## TiBr2 (P-3m1)
r2SCANh results
spin moment of Ti: 1.59 μB